Simulation summary

crystal; space group; case; theory; near-Fermi-level density of states (DOS, window half-width ≈ 0.4 eV) [states/eV per atom]
BaMgCu2Si2; P-3m1; Zn-on-Cu substitution, with 12.5% zinc; PBEsol; 0.425
ordered Ba0.75Sr0.25Mg2; R3m; Sn-on-Mg substitution (site 4 of 4), 1 in every 32 substituted; r²SCAN+SOC; 0.785